Computed values

NaBa2O (Cmme, #67), crystal structure from r2SCAN, cell edges a, c, b in order of increasing length | r2SCAN + Boltzmann transport with a constant mean free path (remark: this method missed its lab check; without dispersion, so weakly bound layers or chains may lie too far apart; the bands' parts of the mean Hall coefficient nearly cancel, so unequal scattering could change even its sign) | low-field ordinary Hall constant at 295 K for a field applied along the a direction (positive if hole-like) 5.77 ×10⁻¹⁰ m³/C | ordinary Hall coefficient for B ∥ b and ω_cτ ≪ 1 at 295 K (R_H < 0 for electrons) -5.98 ×10⁻¹⁰ m³/C | ordinary weak-field Hall coefficient at 295 K with the field along the c axis (negative for electron-like carriers) -5.05 ×10⁻¹⁰ m³/C | orientation-averaged normal Hall coefficient at 295 K (low field, negative for n-type conduction) -1.76 ×10⁻¹⁰ m³/C
vacuum-separated ZrO2 (110) slab containing 6 cation planes and constructed from the tetragonal structure (space group P42/nmc), clean surfaces, (2×1) surface unit cell, relaxed under symmetry constraints, indices of the 3.6 × 3.6 × 5.2 Å bulk cell | HSE06 on r2SCAN+rVV10 geometries (remark: not checked against measurements; keeps its phase only while its symmetry is held) | specific surface energy (mean of both faces) 1.62 J m-2 | energy with respect to the bulk monoclinic (P21/c) phase 541.4 meV per cation | vacuum-level difference ΔE_vac between the two sides (absolute value) 0.00 eV
gaseous fluorodimethylaluminium (AlMe2F), Al atom (bonded to F and 2 C), isolated molecule | HSE06 ΔSCF on r2SCAN+rVV10 geometries (remark: its lab check passed, but lacked some of these elements) | XPS chemical shift of Al 2p3/2 vs. Al bonded to 3 Cl in AlCl3(g) -2.18 eV
Y interstitial in a-Ti37Al27C36, initial guess: largest voids, structure relaxed, mean across sites | PBEsol on r2SCAN geometries (remark: not checked against measurements; a learned potential made the glass) | E_sol vs. bulk Y -0.39 eV
ordered In0.125Al0.875N (Cm, #8), Ni interstitial (Ni_i), ordered alloy | G0W0 from r2SCAN + r2SCAN relaxation energies (remark: a lower state may be missing; less sure for a partly filled d or f shell; the host's gap may be too narrow; not converged with the cell's size; not checked against measurements) | (+/0) thermodynamic transition level above the valence band edge 3.05 eV
amorphous ternary oxide containing gallium and zinc in a mole ratio of 1 to 1, Zn atom (neighbours O at 1.95, 2.00 and 2.21 Å; H at 1.58 Å; nearest metal Ga at 3.11 Å; 1.58 Å from the defect) at interstitial H (charge -1; as H on metal; nearest metals Zn at 1.6 Å, Ga at 2.2 Å, Ga at 2.4 Å, Ga at 2.9 Å and Ga at 3.0 Å) | r2SCAN (remark: such values missed their lab check; a learned potential made the glass; usually not the lowest form at this charge) | C_Q (e²qQ/h) of ⁶⁷Zn 29.2 MHz | electric field gradient asymmetry parameter 0.84
low-density a-InGaZnO4 model with ρ = 5.53 g·cm⁻³, Zn atom (bonded to 4 O; 2.80 Å from the defect) at an O vacancy holding two H (charge 0; as two H on metals; the missing O was bonded to 4 In; nearest metals In at 2.1 Å, In at 2.3 Å, In at 2.3 Å, In at 2.5 Å and Zn at 3.5 Å) | LAK on r2SCAN geometries (remark: such values missed their lab check; a learned potential made the glass; the structure isn't a minimum in HSE06) | C_Q (e²qQ/h) of ⁶⁷Zn 11.9 MHz
dissociative electron attachment to gas-phase TiCl(NH2) producing TiCl⁻ and NH2 | ωB97M-V//ωB97X-D3(BJ) (remark: not checked against measurements) | thermodynamic threshold energy at 0 K 2.86 eV
surface-bound PCH3 on aluminum-terminated θ-CuAl2(001) | rev-vdW-DF2 | total net Bader charge summed over the adsorbate atoms -1.39 e | work function shift on adsorption at 1 adsorbate per 1.46 nm² -0.29 eV | ω_max of the adsorbate (harmonic) 3038 cm⁻¹
CH3CH(CH3)CH(CH3)CH3 on the Ru/Si-terminated CsCl-type RuSi(110) surface | rev-vdW-DF2 | vibrational zero-point energy change accompanying adsorption -0.04 eV | total net Bader charge summed over the adsorbate atoms 0.00 e | work function shift on adsorption at 1 adsorbate per 0.97 nm² -0.62 eV | ω_max of the adsorbate (harmonic) 3020 cm⁻¹
P-for-Sc substitution at the CSL interface of Al3Sc(111) and Ti-terminated TiN(111), 1 solute per 0.87 nm², 1:4 surface unit cell match, twist angle 0°, TiN strain -3.4% and -3.4% | RPBE (remark: not checked against measurements; an idealized interface, with no sites tried inside the TiN) | minimum segregation energy over all sites, relative to a substitutional site in bulk Al3Sc (negative if bound) -1.79 eV
gaseous GeCl(OEt), name: chloro(ethoxo)germanium | binary-encounter-Bethe (BEB) theory on Hartree-Fock orbitals with an ωB97M-V threshold (remark: not checked against measurements) | total electron-impact ionization cross section at 100 eV 12.5 Å² | total electron-impact ionization cross section at 200 eV 9.91 Å² | total electron-impact ionization cross section at 500 eV 5.79 Å² | total electron-impact ionization cross section at 1000 eV 3.50 Å²
RuAl (Pm-3m), step along [011] on the Al-ended (100) surface, unreconstructed, one layer high, from the vicinal (3 -1 1) surface with terraces 6.3 Å wide, third lowest-energy edge termination in PBEsol at midway chemical potentials, whose least coordinated atom is Al with 7 neighbours, with 1 fewer Al atom per period than the crystal and its terraces would have | PBEsol (remark: such dipoles came out smaller than the few measured ones) | step-induced dipole moment μ per edge repeat (μ > 0 lowers the work function) -0.845 D
Nb interstitial in a-TiN, initial guess: largest voids, structure relaxed, mean across sites | r2SCAN (remark: this method missed its lab check; a learned potential made the glass; other atoms move most in some hops; some hops don't start from their lowest state; the glass settled further at some sites; single hops understate the barrier to diffusion) | smallest single-jump activation barrier 1.99 eV | E_sol(TS) of the lowest-barrier hop, ref. bulk Nb 1.76 eV
loss of one H atom from adsorbed CH3CH2CH2CH2 to the Ir(211) surface, leaving CH3CH2CH2CH* and H* | harmonic transition-state theory on RPBE//rev-vdW-DF2 | log10 of the rate constant of the forward reaction in s⁻¹ at 200 °C 13.0 | log10 of the rate constant of the forward reaction in s⁻¹ at 300 °C 13.1 | log10 of the rate constant of the forward reaction in s⁻¹ at 400 °C 13.1 | log10 of the reverse rate constant in s⁻¹ at 300 °C, per site at unit coverages 7.5
loss of one Br atom from adsorbed SiBr3Cl to the surface, forming SiBr2Cl* and Br*, on Si-terminated Mo3Si(110) | rev-vdW-DF2 (remark: this method missed its lab check; DFT didn't follow the whole path) | activation energy (E_a) relative to the adsorbed reactant state 0.09 eV | E_TS relative to the gas-phase reactant -0.55 eV
gas-phase dissociative electron attachment e⁻ + ZrCl(NMe2) → Zr(NMe2)⁻ + Cl | PBE0-D3(BJ)//ωB97X-D3(BJ) (remark: not checked against measurements; a ground state's spin is unsure) | thermodynamic threshold energy at 0 K 4.85 eV
gaseous SiPhF3, name: trifluoro(phenyl)silane | PBE0-D3(BJ)//ωB97X-D3(BJ) (remark: not checked against measurements; the ion is at best metastable) | vertical electron detachment energy of the anion 0.35 eV
cubic Y2O3 (Ia-3), vacancy of O, charge +1, spin 1/2, about C1 symmetry, nucleus: Y with 5 O at 2.18 to 2.30 Å, 4.25 Å from the atom with the most spin | DD-PBE0 on HSE06 geometries | site spin magnetisation (Voronoi-cell integration) 0.201 electrons
bare (0001) face of ruthenium, reaction Ru(chd)(CO)3 → C9H7O3Ru* + H* (by C-H scission; Ru(chd)(CO)3 = tricarbonyl(1,3-cyclohexadiene)ruthenium), simulation cell cross-section 1.01 nm² | r2SCAN+rVV10 (remark: this method missed its lab check on barriers; a lower path may exist) | activation barrier from the adsorbed state 1.24 eV | transition-state energy relative to the separated reactants -2.99 eV
amorphous 5:1:3 indium-gallium-zinc oxide, In atom (bonded to 6 O at 2.08 to 2.43 Å), melt-quench model no. 2, without defects | r2SCAN with semicore states (remark: such values missed their lab check, which had only other elements; a learned potential made the glass) | ¹¹⁵In quadrupole coupling C_Q (eQV_zz/h) -252 MHz
gas-phase reaction V(OEt)4 + NH3 → V(NH2)(OEt)3 + EtOH | transition-state theory on r2SCAN-D4//PBE0-D3(BJ) (remark: not checked against measurements; the saddle lies below the separated products; the barrier from the reactants' complex may be much higher) | log10 of the pseudo-first-order rate coefficient (s⁻¹) at 200 °C under 100 Pa of the co-reactant -3.8 | log10 of the pseudo-first-order rate coefficient (s⁻¹) at 300 °C under 100 Pa of the co-reactant -2.9 | log10 of the pseudo-first-order rate coefficient (s⁻¹) at 400 °C under 100 Pa of the co-reactant -2.2
short-circuited metal-insulator-metal stack of hexagonal wurtzite AlN(0001) with SrO-terminated SrMoO3(001) on both sides, 8 cation planes thick, cubic perovskite SrMoO3 strained to fit the film, single domain | PBEsol on r2SCAN+rVV10 geometries (remark: not checked against measurements; an electrode reconstructed; an interface reacted; sensitive to spin) | electric field in the film perpendicular to the interfaces (positive in the polarisation direction) -18.7 MV/cm
non-crystalline Al2O3 carrying 7.2 OH per nm² of surface, C atom (bonded to 3 H and C; one of 2 alike) of intact adsorbed AlMe2(OiPr), 0.90 nm⁻² coverage | r2SCAN ΔSCF on r2SCAN+rVV10 geometries (remark: not checked against measurements; one small patch, and a learned potential made the glass; the surface is metastable, as it has a lower form; a bond of the surface opens) | C 1s binding energy shift relative to C bonded to 3 H and C in gas-phase AlMe2(OiPr) -0.42 eV | initial-state part of the C 1s shift (relative to C bonded to 3 H and C in gaseous AlMe2(OiPr)) 0.45 eV | final-state (screening) part of the C 1s shift (relative to C bonded to 3 H and C in gaseous AlMe2(OiPr)) -0.87 eV